Computed values

We ran r2SCAN on a sulfur-for-oxygen substitution (S_O) (next to 1 Ge and 2 Zr) in Zr2TiGeO8 [Cmmm, No. 65] (1/32 substitution) and found that its substitution energy E_sub is 4.70 eV. When TiMo3S8 [Pmm2] is calculated with r2SCAN+D3(BJ), the average DOS within approximately ±0.4 eV of the Fermi level is 0.274 states/eV per atom. When the neutral aluminum vacancy (V_Al) (site 9 of 9) in InAl9Sb10 [P1, No. 1] (40-atom supercell, referenced to the pure elements) is calculated with HSE06 (remark: doubtful: it includes the strain energy of another functional's geometry), the defect formation energy is 3.30 eV. When the BaMg2AuAg(100) surface [I4mm, No. 107] (6.7 Å thick layer) is calculated with r2SCAN+SOC, the average DOS within approximately ±0.2 eV of the Fermi level is 0.452 states/eV per atom. When the Mg6La2Ge3(10-10) surface [P-62m, No. 189] (21.3 Å thick layer) is calculated with HSE06, the computed band-gap energy is 0.00 eV. We ran r2SCAN on the V2Rh3(001) surface [Immm, No. 71] (13.7 Å thick layer) and found that its computed band-gap energy is 0.00 eV. We ran r2SCAN on Y5AgSe2S2 [C2/m, No. 12] and found that its V/N is 23.3 Å³/atom. We ran PET-MAD-S 1.6 (machine-learned potential) on ZrTi2Ru3 [P4/mmm, No. 123] and found that its single-crystal elastic constant C44 is 54.64 GPa, its Poisson's ratio (Voigt–Reuss–Hill average) is 0.277, its speed of sound (longitudinal, polycrystalline) is 5.316 km/s, its transverse elastic wave velocity in the polycrystal is 2.950 km/s and its elastic Debye temperature θ_D is 391.9 K. When a zinc-for-calcium substitution (Zn_Ca) in CaAl2O4 [P2_1/m, No. 11] (1/4 substitution) is calculated with PBEsol, the length of lattice vector a is 5.578 Å, the b is 3.763 Å, the c lattice constant is 7.004 Å, the mean dopant-site bond length (CN = 7) is 2.449 Å and the volumetric strain based on volume per atom is -0.294 %. We ran PBEsol on In substituting for Pd in SrMgPdGe2 [I-4m2] (1 in 5) and found that its substitution energy E_sub is 0.67 eV. We ran r2SCAN on the UBN(100) surface [Cmcm, No. 63] (3.5 Å thick layer) and found that its average DOS within approximately ±0.2 eV of the Fermi level is 1.773 states/eV per atom. We ran r2SCAN+SOC on Ni3InSn2 [P6/mmm, No. 191] and found that its average DOS within approximately ±0.4 eV of the Fermi level is 0.413 states/eV per atom.